La6PTe3S2 (C2/m); r2SCAN+rVV10; formation energy from the elements: -2.08 eV atom⁻¹
C$_{6}$H$_{8}$CdN$_{10}$O$_{4}$ (C2/c, no. 15); r2SCAN+rVV10; formation energy from the elements: -0.29 eV atom⁻¹
Fe$_{2}$Zn (I4/mmm, no. 139); r²SCAN; formation energy from the elements: 0.05 eV atom⁻¹
Ag$_{7}$In$_{2}$Ga$_{2}$ (C2/m, no. 12); r²SCAN; formation energy from the elements: 0.03 eV atom⁻¹
GaAsO$_{3}$ (R3m, no. 160); r²SCAN; formation energy from the elements: -1.59 eV atom⁻¹
Ba$_{3}$Ag$_{3}$In (Cmcm, no. 63); r²SCAN; formation energy from the elements: -0.34 eV atom⁻¹
Sr$_{2}$Pt$_{3}$AgSi$_{4}$ (P$\bar{4}$m2, no. 115); r²SCAN; formation energy from the elements: -0.80 eV atom⁻¹
Rb2Mn(SO4)F3 (P21/c); r2SCAN+U; formation energy from the elements: -2.42 eV atom⁻¹